With RPBE//rev-vdW-DF2, we obtain for the reaction (CH3)2NNH2* → N(CH3)2* + NH2* on Rh(111) precovered with 2.5 Me-amd per nm² (1.57 nm² cell, Me-amd: N,N'-dimethylacetamidinate) (remark: any barrier to entering the layer is left out) a transition-state energy relative to the gas-phase reactant of 1.50 eV.